Computed values

DFT-PBEsol gives the (20-21) face of ytterbium silver germanide (YbAgGe) in P-62m a surface energy of 1.16 J/m^2.

DFT-r2SCAN predicts that the (11-1) surface of Na4HgO3 in C2/c has a surface energy of 0.43 J/m^2.

DFT-r2SCAN predicts that the (10-10) surface of Lu6TaBi2 in P-62m has a surface energy of 0.83 J/m^2.

DFT-r2SCAN predicts that the (131) surface of Ti2ZnAl3 in Cmmm has a surface energy of 1.71 J/m^2.

r²SCAN+rVV10 predicts that the (213) face of lead telluride (PbTe2) in I4/mcm has a surface energy of 0.39 J/m^2.

DFT-r2SCAN gives the (11-1) surface of Ba2AlGe2 in C2/m a surface energy of 0.21 J/m^2.

DFT-r2SCAN predicts that the (20-21) face of intermetallic Ta2Ni3Ru3 in P-6m2 has a surface energy of 2.66 J/m^2.

DFT-r2SCAN gives the (021) surface of Ag7SeS3 in Cm (remark: perhaps lowered by a distortion) a surface energy of 0.29 J/m^2.

DFT-r2SCAN predicts that the (111) face of intermetallic Sc12Ni5Al in Immm (NM calculation) has a surface energy of 1.47 J/m^2.

DFT-r2SCAN predicts that the (112) face of lanthanum cobalt silicide (LaCo8Si5) in I4/mcm has a surface energy of 2.06 J/m^2.

DFT-r2SCAN gives the (010) face of potassium sodium indium phosphide (K2NaInP2) in Ibam a surface energy of 0.21 J/m^2.

r²SCAN+rVV10 gives the (010) face of copper zinc indium sulfide (CuZn3InS5) in P1 a surface energy of 0.61 J/m^2.

DFT-r2SCAN predicts that the (111) face of Heusler SnNbNi2 (NM calculation) has a surface energy of 1.48 J/m^2.

DFT-r2SCAN predicts that the (0001) face of intermetallic Dy3Mn2Co7 in R-3m has a surface energy of 1.72 J/m^2.

DFT-r2SCAN gives the (0001) face of intermetallic YPd2Al in P63/mmc a surface energy of 1.38 J/m^2.

DFT-r2SCAN predicts that the (31-1) face of scandium molybdenum nitride (ScMoN2) in C2/m has a surface energy of 1.44 J/m^2.

DFT-r2SCAN predicts that the (111) surface of Ba7SrW8N24 in P1 has a surface energy of 0.68 J/m^2.

DFT-r2SCAN gives the (111) face of Zr in Fm-3m a surface energy of 1.64 J/m^2. In the lab, Zr (α (hcp), P63/mmc) shows a mean surface energy of 1.9 J/m².

DFT-r2SCAN predicts that the (001) face of ZnCa2AsN in P21/m has a surface energy of 0.75 J/m^2.

DFT-r2SCAN gives the (10-11) face of zinc niobium tungsten nitride (Zn18NbW17N36) in P-6m2 a surface energy of 2.11 J/m^2.

DFT-r2SCAN gives the (10-2) face of magnesium cadmium tungsten oxide (Mg2CdWO6) in P21 a surface energy of 1.15 J/m^2.

DFT-r2SCAN predicts that the (312) face of cadmium zinc sulfide (Cd4ZnS5) in I-4 has a surface energy of 0.48 J/m^2.

DFT-r2SCAN gives the (010) face of lutetium bismuth tantalum oxide (LuBi3Ta12O36) in Cm (remark: perhaps lowered by a distortion) a surface energy of 0.96 J/m^2.

DFT-r2SCAN predicts that the (321) face of intermetallic ZrMo2Al4 in I4/mmm has a surface energy of 2.15 J/m^2.